compound & symmetry & case & method & remark & result \\
\hline
BH2N(CH3)2 adsorbed on Mo(321) & - & - & RPBE//rev-vdW-DF2 & the same calculation in rev-vdW-DF2 missed its lab check & adsorbate binding energy (negative = attractive) -1.33 eV; formation energy w.r.t. BH$_{3}$(g) + NH$_{3}$(g) + CH$_{4}$(g) + H$_{2}$(g) -0.61 eV \\
Si & - & C-vacancy complex, charge -1, spin 1/2, about Cs symmetry, nucleus: Si with 3 Si at 2.33 to 2.34 Å, with the most spin & r2SCAN on HSE06 geometries & the isotropic part lacks core polarization & ²⁹Si a$_{iso}$ -328 MHz; b(²⁹Si) (A∥ = a + 2b) -56.1 MHz \\
an O vacancy in amorphous InGaZnO4 of low density (4.75 g/cm³) & - & 168-atom sample no. 3 & DD-PBE0 + transition-state theory with r2SCAN prefactors & a learned potential made the glass; not checked against measurements & log10 of the defect diffusion coefficient in cm²/s for charge state +2 at 100 °C -23.0; log10 of the defect diffusion coefficient in cm²/s for charge state +2 at 200 °C -18.2; log10 of the defect diffusion coefficient in cm²/s for charge state +2 at 300 °C -15.0; log10 of the defect diffusion coefficient in cm²/s for charge state +2 at 400 °C -12.8 \\
free-standing (011) slab of polar orthorhombic (Pca21) HfO$_{2}$ with 4 cation layers & - & polar axis along c, clean surfaces & r2SCAN+rVV10 & not checked against measurements & energy of the parent bulk crystal relative to the bulk monoclinic (P21/c) phase 44.8 meV per cation \\
amorphous SiO$_{2}$ with a methylated surface, used as a model of SiOCH, having 2.8 Si-CH$_{3}$ and 1.4 OH per square nanometer & - & inhibitor layer of aniline (bound by aniline → C6H6N* + H*, opening a bond of the surface), 1.45 nm² supercell, coverage of 0.7 molecules/nm² & r2SCAN+rVV10 & one patch of a glass that a learned potential made; sensitive to the site; the slab may have a lower form; this layer may not form & θ$_{vdW}$ 0.27; diameter of the largest opening between the molecules 9.6 Å; mean molecular height above the surface, measured to the topmost atom 3.7 Å \\
aqueous [Ga(H3SiO4)(OH)(H2O)4]⁺ & - & octahedral, singlet, ligand bound by 1 O, protonated at O ×3; ligand, in any protonation state: silicate & ωB97M-V/SMD//B3LYP-D4 with no outer waters & - & Ga partial atomic charge (IAO) 1.33 e; IAO charge on the H$_{3}$SiO$_{4}$ ligand -0.50 e; average IAO charge per water ligand 0.18 e; hydroxo ligand charge q(OH) from IAO population analysis -0.56 e; max q$_{IAO}$(H) 0.443 e \\
Si2N2O & Cmc21 & vacancy of Si next to interstitial H, charge -3, atom: Si with 3 N at 1.62 to 1.78 Å and 1 O at 1.67 Å, 2.9 Å from the defect & HSE06 ΔSCF on r2SCAN geometries & such values missed their lab check; the frozen core may make Si's shifts 10 to 20% too large & ΔBE(Si 2p) vs. defect-free bulk -2.90 eV \\
monoclinic P21/c ZrO$_{2}$ doped with 6.25% Ce on the cation sites & - & on a (001) polar-phase template at 0% epitaxial strain, in its own energetically favored orientation, one Zr$_{30}$Ce$_{2}$O$_{64}$ quasirandom configuration & DFT-r2SCAN & not checked against measurements & smallest pseudocubic lattice constant 5.098 Å; intermediate axis length of the pseudocubic unit cell 5.305 Å; maximum pseudocubic lattice parameter 5.334 Å \\
amorphous indium gallium oxide with an atomic In:Ga ratio of 1:5 & - & O atom (bonded to 2 In and 2 Ga; 2.50 Å from the defect) at interstitial H (charge -1; as H on metal; nearest metals Ga at 1.7 Å, In at 2.3 Å, Ga at 2.5 Å, In at 2.8 Å and In at 3.1 Å) & DFT-r2SCAN & such values missed their lab check; a learned potential made the glass; usually not the lowest form at this charge & oxygen-17 quadrupolar coupling C_Q 2.59 MHz; EFG asymmetry parameter η 0.47 \\
gaseous Si(NH2)(OMe)⁺ & - & doublet, cation of: amido(methoxo)silicon & ωB97X-D3(BJ) & - & zero-point energy E$_{ZP}$ 1.885 eV \\
Si0.5Ge0.5(100)-(2×1), with one F on each dimer atom & - & etch step (*Si)2(*SiF)GeF + F(g) → (*Si)2GeF2 + *SiF• (F• breaking the Ge-Si dimer bond, from the Ge side), at a site where one Ge atom starts bonded to F at 1.74, Si at 2.40, Si at 2.41, Si at 2.46 Å, 1.22 nm² cell & RPBE//r2SCAN+rVV10 & r2SCAN+rVV10 missed its lab check on barriers; a barrierless path may exist; its electronic state is in doubt; one random arrangement of the alloy; semilocal DFT tends to lower or remove radicals' barriers & barrier height measured from the initial state of the reaction path 0.16 eV; transition-state energy vs. reactants at infinite separation -2.53 eV; backward reaction barrier 0.27 eV \\
Ge-Ge bond cleavage by F⁻ in the germanium cluster model GeH(OH)$_{2}$-GeH$_{3}$ in water & - & 3 additional explicit water molecules, 1 M etchant, associative mechanism & ωB97M-V/C-PCM//B3LYP-D4 & this method missed its lab check & Gibbs free energy of the fourth transition state (H transfer) relative to the separated reactants at 25 °C 92.4 kJ mol⁻¹; G$_{rel}$ of the product complex (25 °C, reference: infinitely separated reactants) 10.3 kJ mol⁻¹ \\
bare (111)-oriented copper surface & - & C atom (bonded to O and Ru) of intact adsorbed tricarbonyl(1,3-cyclohexadiene)ruthenium, at a coverage of 1.14/nm² & r2SCAN ΔSCF on r2SCAN+rVV10 geometries & not checked against measurements; at best metastable, as a reacted form is lower & core-level C 1s binding-energy shift (relative to C bonded to O and Ru in gaseous Ru(chd)(CO)3, after adding the adsorbate-free surface's work function) -1.48 eV; initial-state part of the C 1s shift (relative to C bonded to O and Ru in gaseous Ru(chd)(CO)3, after adding the adsorbate-free surface's work function) 0.99 eV; final-state (screening) part of the C 1s shift (relative to C bonded to O and Ru in gaseous Ru(chd)(CO)3, after adding the adsorbate-free surface's work function) -2.47 eV \\
gaseous MgCl(NEtMe) & - & - & PBE0-D3(BJ) & - & electric dipole moment 2.56 D; HOMO eigenvalue -5.72 eV; calculated frontier orbital energy gap 4.70 eV; zero point energy 289.7 kJ mol⁻¹; standard-state entropy at 298 K 384 J/(mol K); harmonic wavenumber of the most intense infrared absorption 2945 cm^-1 \\
dissociation of adsorbed Ti(NH$_{2}$)F$_{4}$ into adsorbed Ti(NH$_{2}$)F$_{3}$ and F on the N/Ti-terminated TiN(100) surface & - & - & rev-vdW-DF2 & this method missed its lab check & transition-state energy relative to the adsorbed reactant 1.34 eV \\
In-Ga-Zn oxide (amorphous, 1:4:1 metal atomic ratio) & - & O atom (bonded to 2 Ga and 1 Zn; 3.63 Å from the defect) at an O vacancy holding two H (charge +2; as one H on metal and a hydroxyl; the missing O was bonded to 1 In and 2 Ga; nearest metals Ga at 1.6 Å, Ga at 2.0 Å, In at 2.6 Å, Ga at 3.2 Å and Ga at 3.3 Å) & DFT-r2SCAN & not checked against measurements; a learned potential made the glass; without the cell's charged background, about 0.2 eV higher per unit of positive charge; with the core hole its sign may differ & initial-state O 1s core-level binding energy shift relative to the O average in the defect-free film 0.10 eV; O 1s BE shift (initial state only, same atom, defective minus pristine) 0.23 eV \\
TiO$_{2}$:La,F (rutile, 1 La_Ti + 1 F_O in 8 f.u.) & - & most stable of the configurations tested, unstressed P1 structure, axes as in ideal rutile with a ≤ b & DFT-PBEsol & the same calculation in r2SCAN+rVV10 missed its lab check; the rutile cell is partly reconstructed; the cell is polar, so this may be a frozen ferroelectric's response; undoped rutile TiO2 comes out much too soft & a-axis soft-mode frequency 211 cm^-1; soft-mode frequency (E ∥ b) 211 cm^-1; soft-mode frequency ω$_{s}$ in the c direction 205 cm^-1; fractional soft-mode contribution to ε$_{ion}$ along a 0.22; relative weight of the soft mode in the phonon part of the permittivity (E ∥ b) 0.19; fractional soft-mode contribution to ε$_{ion}$ along c 0.14 \\
one Ca atom on free-standing monolayer 1H-MoS2 with a vacancy of one Mo and all its six S neighbours & - & - & rev-vdW-DF2 on r2SCAN+rVV10 geometries & not checked against measurements; the empty opening is metastable; leaving the opening costs more & E$_{b}$ for penetration through the sheet, from the landing site 0.67 eV \\
C & Fd$\bar{3}$m & substitutional Zr atom & r2SCAN with HSE06 band edges & - & highest stable defect charge state 1 e; lower limit of the stable charge states -1 e \\
P42/nmc tetragonal ZrO$_{2}$ containing 18.8% germanium on the metal sites & - & relaxed lattice parameters and positions (zero stress), one Zr$_{26}$Ge$_{6}$O$_{64}$ SQS, no configurational averaging & HSE06 on r2SCAN+rVV10 geometries & not checked against measurements & calculated VBM–CBM gap (counting any defect levels) 5.1 eV \\
gas-phase reaction SiH3(GeH3) → SiH3 + GeH3 & - & - & a collision-limit estimate on ωB97M(2)//PBE0-D3(BJ) & not checked against measurements & log10 of the upper limit to the high-pressure-limit rate constant (s⁻¹) at 200 °C -16.0; log10 of the upper limit to the high-pressure-limit rate constant (s⁻¹) at 300 °C -10.1; log10 of the upper limit to the high-pressure-limit rate constant (s⁻¹) at 400 °C -6.0 \\
the reaction Zn(C2H5)* + IrCl3* → Zn(C2H5)Cl* + IrCl2* on Ir(111) & - & - & harmonic transition-state theory on optB88-vdW//rev-vdW-DF2 & the same calculation in rev-vdW-DF2 missed its lab check on barriers & log10 of the site-normalized forward rate constant in s⁻¹ at unit coverages, 200 °C 6.5; log10 of the site-normalized forward rate constant in s⁻¹ at unit coverages, 300 °C 7.6; log10 of the site-normalized forward rate constant in s⁻¹ at unit coverages, 400 °C 8.4 \\
W (110), bare & - & reaction [C5H7O2]* + Hf(OtBu)4 → OtBu* + [C5H7O2]Hf(OtBu)3* (Hf(OtBu)4 = tetrakis(tert-butoxo)hafnium) at a full inhibitor layer of acetylacetone (enol) (bound by Hacac → C5H7O2* + ½ H2; 2.7 per nm²), 10 Pa gas pressure, 1.48 nm² cell & transition-state theory on optB88-vdW//r2SCAN+rVV10 & not checked against measurements; from a constrained structure, not a true saddle; with estimated vibrations & base-10 logarithm of the unimolecular rate constant from the adsorbed state in s⁻¹ at 250 °C -44.4 \\
TaCl* + H* → Ta* + HCl* step on the Si-terminated (10$\bar{1}$2) facet of TaSi$_{2}$ & - & - & r2SCAN+rVV10//rev-vdW-DF2 & the same calculation in rev-vdW-DF2 missed its lab check & reaction barrier referenced to the separately adsorbed reactants 3.30 eV \\